r2SCAN gives CdO (R3m) (-1% uniaxial strain along [0001]) (remark: doubtful: the gap is so narrow that the bands may be crossed or inverted) a calculated bandgap of 0.13 eV. In experiments on CdO (Fm-3m), the optical gap is 2.3 eV (undoped). r2SCAN predicts that InGa₄P₃As₂ (Imm2) (using the InAl₄P₃As₂ cell parameters) has a calculated bandgap of 1.34 eV. rSCAN gives CdSnAsSb (R3m) (+4.5% uniaxial strain along [0001]) a calculated bandgap of 0.00 eV. LDA gives Cd6S5Se (R3m) a calculated bandgap of 0.52 eV. HSE06 gives ScTi₂B₆ (P6/mmm) a calculated bandgap of 0.00 eV. HSE06 gives SiO₂ (P2₁/c) (-2.4% (001) biaxial strain) a calculated bandgap of 7.64 eV. Experiment gives unstrained SiO2 (phase not stated) a band gap of 9.0 eV (indirect). HSE06 predicts that Cd₅SSeTe₃ (R3m) (using the Hg₅SSeTe₃ cell parameters) has a calculated bandgap of 0.99 eV. GLLB-SC predicts that Sc₂GaN₃ (I4/mmm) (+1% (001) biaxial strain) has a calculated bandgap of 1.96 eV.